Calculated properties

MgY2F8 (space group C2/m, #12)
functional: HSE06 hybrid DFT
calculated Eg: 9.58 eV

Rb2LiCrI6, (10-10) film, about 14 Å thick (on the ordered crystal's own axes), with Cl for the outermost I
functional: HSE06 hybrid DFT
calculated Eg: 2.09 eV

BaSrW2O8 (space group I-4, #82)
functional: PBE0
calculated Eg: 6.86 eV

Nb2In5, (100) film, about 10 Å thick, with Al for the outermost In
functional: HSEsol
calculated Eg: 0.00 eV

Sc4CuAu3Ga4 (space group Pm)
functional: GGA-PBEsol
calculated Eg: 0.00 eV

Ta2MoGe2Si4 (space group C2, #5), (0 0 1) surface plane, 6.6 Å film
functional: HISS+SOC
calculated Eg: 0.00 eV

CoNi2Si6 (space group C2/m, #12), (1 0 0) surface plane, 7.6 Å film
functional: DFT-LDA
calculated Eg: 0.00 eV

RuInO4, (001) film, about 8 Å thick (on the ordered crystal's own axes), with Se for the outermost O
functional: HSE06 hybrid DFT
calculated Eg: 0.00 eV